{"compound": "Nb12GaSn3", "space_group": "No. 47", "method": "r²SCAN", "remark": "metallic, and in good metals electrons carry most of the heat", "Pugh ratio (K/G)": 4.58, "longitudinal sound velocity [km/s]": 5.03, "shear wave velocity [km/s]": 2.07, "mean sound velocity v_m [km/s]": 2.34, "Debye characteristic temperature [K]": 264, "minimal lattice thermal conductivity (k_min) [W/(m K)]": 0.73}
{"compound": "MgZn2TeO6", "space_group": "No. 15", "method": "r²SCAN", "formation enthalpy [eV atom⁻¹]": -1.7}
{"compound": "Mn3PdPt4", "space_group": "Cmmm", "method": "r²SCAN", "on-site magnetic moment m_Pd [μB]": 0.13}
{"compound": "Rb2CuPu3O12", "space_group": "No. 2", "method": "r2SCAN+U", "E_hull [meV atom⁻¹]": 102, "crystal density [g/cm^3]": 6.20}
{"compound": "CeAmIn6", "space_group": "No. 123", "method": "r²SCAN", "formation enthalpy [eV atom⁻¹]": -0.5}
{"compound": "CrMn5Co2", "space_group": "No. 139", "method": "r²SCAN", "formation enthalpy [eV atom⁻¹]": -0.1}
{"compound": "LaAlGe", "space_group": "No. 194", "method": "r²SCAN", "intraband plasma frequency [eV]": 2.69, "root-mean-square Fermi velocity [×10⁵ m/s]": 4.91, "resistivity–mean free path product (ρλ) [×10⁻¹⁶ Ω m²]": 35.2, "lowest free-carrier plasma energy [eV]": 2.32, "Drude plasma energy (maximum over directions) [eV]": 2.86, "product of resistivity and electron mean free path along the most favourable axis [×10⁻¹⁶ Ω m²]": 31.6}
{"compound": "Pt7Ag6", "space_group": "No. 166", "method": "r²SCAN", "product of resistivity and electron mean free path along the least favourable axis [×10⁻¹⁶ Ω m²]": 39.2}
{"compound": "Ca2GeAs2", "space_group": "No. 36", "method": "r2SCAN shifted to the HSE06 gap", "static refractive index n(0)": 3.53, "high-frequency dielectric constant ε_∞": 12.5, "optical constant n at 589 nm": 3.81, "birefringence Δn at long wavelengths": 0.205, "589 nm birefringence": 0.387, "energy at which direct absorption first reaches 1 per micrometre [eV]": 0.91}
{"compound": "Mn2Pd2PtAu2", "space_group": "No. 12", "method": "r²SCAN", "N(E_F) [per eV per atom]": 0.35}
{"compound": "La2US5", "space_group": "No. 62", "method": "r2SCAN shifted to the HSE06 gap", "calculated E_onset − E_g [eV]": 0.13, "energy at which direct absorption first reaches 10 per micrometre [eV]": 3.44, "α at 589 nm (direct transitions only) [per μm]": 2.2, "ideal solar cell efficiency for a 0.5 μm thick absorber with direct absorption only [%]": 26.0}
{"compound": "AuGe12Si16P3", "space_group": "No. 1", "method": "r²SCAN", "formation enthalpy [eV atom⁻¹]": 0.0}
{"compound": "ordered Hf3In0.5Ga0.5", "space_group": "No. 123", "method": "r²SCAN", "N(E_F) [per eV per atom]": 0.71}
{"compound": "C3H3MnNaO6", "space_group": "No. 198", "method": "r2SCAN+U+rVV10", "number of electrons in occupied 2p states per O atom": 4.8, "DOS-weighted average of E − E_VBM over occupied O 2p states [eV]": -4.23}
{"compound": "Ga9As8N", "space_group": "No. 1", "method": "r²SCAN", "mean Bader charge on gallium atoms [e]": 0.85, "mean Bader charge on arsenic atoms [e]": -0.77, "mean Bader charge on nitrogen atoms [e]": -1.50}
{"compound": "Zn3Al2S6", "space_group": "No. 146", "method": "r²SCAN", "bulk modulus B [GPa]": 54}
{"compound": "K3Ni2AsO6", "space_group": "No. 12", "method": "r2SCAN+U", "electron effective mass m_e* at 7° from a [m_e]": 0.44, "electron effective mass along the b axis [m_e]": 0.45, "effective mass of electrons at an angle of 7° to the normal of the ab plane [m_e]": 0.54}
{"compound": "RuBi4I2", "space_group": "No. 87", "method": "r2SCAN+rVV10", "number of electrons in occupied 4d states per Ru atom": 7.5, "DOS-weighted average of E − E_VBM over occupied Ru 4d states [eV]": -1.90, "number of electrons in occupied 6s states per Bi atom": 1.9, "DOS-weighted average of E − E_VBM over occupied Bi 6s states [eV]": -10.37, "number of electrons in occupied 6p states per Bi atom": 2.9, "DOS-weighted average of E − E_VBM over occupied Bi 6p states [eV]": -2.54}
{"compound": "ordered Hf0.25Zr0.75As", "space_group": "No. 156", "method": "r²SCAN", "mean Bader atomic volume of hafnium [Å^3]": 14.2, "mean Bader atomic volume of zirconium [Å^3]": 14.5, "mean Bader atomic volume of arsenic [Å^3]": 26.2}
{"compound": "LaNi2Rh3", "space_group": "No. 191", "method": "r²SCAN", "400–700 nm absorption cross section per volume of a sphere in water in the small-particle limit [μm²/μm³]": 13, "700–1350 nm absorption cross section per volume of a sphere in water in the small-particle limit [μm²/μm³]": 3.3}
{"compound": "Ca3Ge5", "space_group": "No. 189", "method": "r²SCAN", "product of resistivity and electron mean free path along the least favourable axis [×10⁻¹⁶ Ω m²]": 35.8}
{"compound": "Ti3Co2In3", "space_group": "No. 189", "method": "r²SCAN", "energy width ΔE of the hyperbolic window [eV]": 0.00, "absorptive part ε_2 of the interband dielectric function averaged from 800 to 2500 nm": 34}
{"compound": "MnFe3", "space_group": "Pm-3n", "method": "r²SCAN", "colour parameter L*": 80, "redness (a*)": 5, "yellowness (b*)": 1, "CIELAB chroma": 5}
{"compound": "MnFeSb6", "space_group": "C2/m", "method": "r2SCAN+rVV10", "magnetic moment per atom [μ_B/atom]": 0.4}
{"compound": "FrKAu2", "space_group": "No. 38", "method": "r²SCAN", "volume [Å³ per atom]": 38}
{"compound": "Na3Pu2Cl8", "space_group": "No. 12", "method": "r2SCAN+rVV10 shifted to the HSE06 gap", "static refractive index n(0)": 2.45, "high-frequency dielectric constant ε_∞": 6.01, "optical constant n at 589 nm": 1.81, "birefringence Δn at long wavelengths": 1.667, "589 nm birefringence": 0.175, "energy at which direct absorption first reaches 1 per micrometre [eV]": 0.54}
{"compound": "PdAg2Zn4", "space_group": "No. 10", "method": "r²SCAN", "N(E_F) [per eV per atom]": 0.30}
{"compound": "CsAuThTe3", "space_group": "No. 63", "method": "r2SCAN+rVV10", "hole mass along the a-axis [m_e]": 0.24, "hole eff. mass (c direction) [m_e]": 1.0, "m*_h,b [m_e]": 6.3}
{"compound": "La2ScPt4Si3", "space_group": "No. 115", "method": "r²SCAN", "intraband plasma frequency [eV]": 3.47, "root-mean-square Fermi velocity [×10⁵ m/s]": 3.33, "resistivity–mean free path product (ρλ) [×10⁻¹⁶ Ω m²]": 16.8, "lowest free-carrier plasma energy [eV]": 2.52, "Drude plasma energy (maximum over directions) [eV]": 3.86, "product of resistivity and electron mean free path along the most favourable axis [×10⁻¹⁶ Ω m²]": 13.7}
{"compound": "PdAuSe4", "space_group": "No. 10", "method": "r²SCAN", "number of electrons in occupied 4d states per Pd atom": 8.8, "Pd 4d-band center vs. E_F (occupied states) [eV]": -3.83, "number of electrons in occupied 5d states per Au atom": 9.3, "Au 5d-band center vs. E_F (occupied states) [eV]": -4.97, "number of electrons in occupied 4p states per Se atom": 4.3, "Se 4p-band center vs. E_F (occupied states) [eV]": -3.77}
{"compound": "GdURu2", "space_group": "P4/mmm", "system": "155Gd Mössbauer spectrum", "method": "r²SCAN", "Gd Mössbauer isomer shift with respect to a source in SmPd3 [mm/s]": 0.10, "signed quadrupole coupling constant (QCC) of Gd [mm/s]": -2.34, "V_zz(Gd) [×10²¹ V/m²]": -5.33, "electric field gradient asymmetry η at the gadolinium nucleus": 0.00}
{"compound": "α-ZrP (Zr(HPO4)2·H2O)", "method": "r2SCAN+rVV10", "V_zz(Zr) [×10²¹ V/m²]": -0.49, "electric field gradient asymmetry η at the zirconium nucleus": 0.95, "magnitude of e²qQ/h at the Zr site [MHz]": 2.06, "Zr NQR frequency ν_NQR (highest line) [MHz]": 0.551}